Simulation summary

Task: estimate the DFT-PBEsol result for the (110) surface plane of Hf₅Zn (space group P4/mmm) (6.7 Å thick film).
Answer: density of states within about 0.2 eV of the Fermi energy 1.358 states/eV per atom

Task: estimate the HISS result for the (100) surface of Zr3Ga5 (space group Cmcm) (8.8 Å film).
Answer: density of states within about 0.2 eV of the Fermi energy 0.371 states/eV per atom

Task: estimate the DFT-HSE06 result for the (110) surface plane of PtAuAgZn (space group P4mm) (8.1 Å thick film) (remark: doubtful).
Answer: density of states within about 0.2 eV of the Fermi energy 0.272 states/eV per atom

Q: What does DFT-r2SCAN give for a film with its surfaces parallel to the (001) planes of TiTa₂Ge₆ (thickness ≈ 14 Å, indexed as {0001} in the underlying hexagonal cell, Mo substituted for the outermost Ta)?
A: The density of states within about 0.2 eV of the Fermi energy is 0.598 states/eV per atom.

Q: What does DFT-r2SCAN give for the (001) surface plane of MgZn₂ (space group C2/c) (9.7 Å thick film)?
A: The density of states within about 0.2 eV of the Fermi energy is 0.270 states/eV per atom.

Q: What does DFT-r2SCAN give for the (100) surface plane of MgCoGe (space group P4/nmm) (9.6 Å thick film)?
A: The density of states within about 0.2 eV of the Fermi energy is 0.823 states/eV per atom.

Q: What does rev-vdW-DF2 give for Mg₃PdGa₂Al₃ (space group P6̄2m)?
A: The density of states within about 0.2 eV of the Fermi energy is 0.350 states/eV per atom.

Q: What does DFT-PBEsol give for the (010) surface plane of GdRu₂B₂ (space group Fddd) (8.9 Å thick film)?
A: The density of states within about 0.2 eV of the Fermi energy is 0.589 states/eV per atom, the near-EF spin polarization is -0.01 % and the maximum local spin moment is 6.936 μ_B.

Task: estimate the DFT-r2SCAN result for HfTiSi (space group P6̄2m).
Answer: density of states within about 0.2 eV of the Fermi energy 0.458 states/eV per atom

Q: What does MS-PBEl give for Y₂GaTe (space group Cmcm)?
A: The density of states within about 0.2 eV of the Fermi energy is 0.638 states/eV per atom.

Q: What does DFT-HSE06 give for Y₃Au₂Ga (space group P4/mmm)?
A: The density of states within about 0.2 eV of the Fermi energy is 0.454 states/eV per atom.

Q: What does DFT-r2SCAN give for the (110) surface of Ag2Cu3Al8 (space group Cmmm) (20.5 Å film)?
A: The density of states within about 0.2 eV of the Fermi energy is 0.259 states/eV per atom.